K3NS2O6·H2O (01-1) (No. 2) (top layer O, then 2 O) was studied in DFT-r2SCAN, where its tensile surface stress averaged over directions equals 0.3 N/m. Within DFT-r2SCAN, a neutral vacancy on the silicon sublattice in Ti3SiC2 (No. 194) (in the silicon-rich limit) is found to have a unrelaxed formation energy of 2.21 eV and a change of net moment of 0.0 μB. A vacancy on the tin sublattice in Sn2ZnBeAs4 (No. 82) (Wyckoff position 2b at (0, 0, 0.5), most favourable chemical potential limit for the defect) was studied in r2SCAN with HSE06 band edges (remark: further charges may be stable), where its formation energy with Fermi level at valence band top (charge -4) equals 6.51 eV. Within r2SCAN with HSE06 band edges, Pb on Bi's site in BiCuPdSe3 (P212121) (in the growth that favours it most) is found to have a formation energy with Fermi level in mid gap of 0.26 eV. Within DFT-HSE06, As on N's site next to Fe on Ga's site in wurtzite GaN (P63mc) (remark: shallow levels aren't counted) is found to have a highest stable charge of 2 e and a lowest stable charge of -1 e. A vacancy on the thorium sublattice in ThNBr (No. 129) was studied in DFT-HSE06, where its transition level above valence band (+2/+1) equals 1.56 eV, its transition level below conduction band (+2/+1) equals 2.07 eV, its transition level above valence band (+1/-4) equals 1.75 eV and its transition level below conduction band (+1/-4) equals 1.88 eV. A vacancy on the lanthanum sublattice paired with a hafnium dopant on a lanthanum site in hexagonal La2O3 (No. 164) was studied in DFT-HSE06 (remark: the host may rearrange around v_La(0)), where its binding energy (positive if they attract) (Fermi level at the host's own trapped hole's level) equals 0.53 eV. A dilute Bi solute in Ti2AlC MAX phase (P63/mmc) was studied in DFT-r2SCAN (remark: it replaces Al; with a chemical potential of -0.83 eV for the replaced atom), where its heat of solution from its element equals -0.91 eV. Within DFT-r2SCAN, cubic double perovskite WMgBa2O6 (100) (top layer MgWO4, then O, from the bulk band edges) is found to have an ionization energy of 6.60 eV. Within r2SCAN+rVV10, the (100) surface of Ag3TaTe2Se2 (Cmm2) (ending in Te over half a plane of Ag and AgTaSe2, from the bulk band edges) is found to have an electron affinity of 4.24 eV. Interstitial oxygen in NdOCl (No. 129) was studied in r2SCAN with HSE06 band edges (remark: 4f levels left out), where its transition level above valence band (+2/0) equals 0.70 eV, its transition level below conduction band (+2/0) equals 5.37 eV, its transition level above valence band (0/-1) equals 3.17 eV, its transition level below conduction band (0/-1) equals 2.90 eV, its transition level above valence band (-1/-2) equals 3.38 eV and its transition level below conduction band (-1/-2) equals 2.68 eV. Interstitial O in LiZn(CO3)(OH) (Pmn21) was studied in r2SCAN with HSE06 band edges, where its transition level above valence band (+1/0) equals 1.24 eV, its transition level below conduction band (+1/0) equals 4.68 eV, its transition level above valence band (0/-1) equals 2.72 eV, its transition level below conduction band (0/-1) equals 3.20 eV, its transition level above valence band (-1/-2) equals 3.25 eV and its transition level below conduction band (-1/-2) equals 2.68 eV. Within DFT-HSE06, a silicon dopant on an antimony site in AgGeSbO5 (No. 15) (remark: further charges may be stable) is found to have a transition level above valence band (0/-1) of 0.62 eV and a transition level below conduction band (0/-1) of 1.48 eV. Within r2SCAN with HSE06 band edges, N vacancy in Ga2AlN3 (Imm2) (site 4d at 0 0.16 0.76) is found to have a transition level above valence band (+3/+2) of 0.38 eV, a transition level below conduction band (+3/+2) of 3.38 eV, a transition level above valence band (+2/+1) of 0.51 eV, a transition level below conduction band (+2/+1) of 3.26 eV, a transition level above valence band (+1/0) of 3.17 eV and a transition level below conduction band (+1/0) of 0.59 eV. Within PBE0, a silicon dopant on a hafnium site paired with a magnesium dopant on a hafnium site in monoclinic HfO2 (remark: some electrons of Mg_Hf–Si_Hf(-4) may be the host's own; Mg_Hf–Si_Hf(-4) may not be converged; some electrons of Si_Hf(-2) may be the host's own) is found to have a binding energy (positive if they attract) (Mg_Hf(-2) + Si_Hf(-2) → Mg_Hf–Si_Hf(-4)) of -0.33 eV. Hydrogen in an interstitial position in ordered AgInSe0.5S1.5 (No. 5) (optimal growth conditions for forming the defect) was studied in r2SCAN+rVV10 with HSE06 band edges, where its formation energy with Fermi level at valence band top (charge +1) equals 0.41 eV, its formation energy with Fermi level at valence band top (charge 0) equals 1.74 eV and its formation energy with Fermi level at valence band top (charge -1) equals 3.24 eV.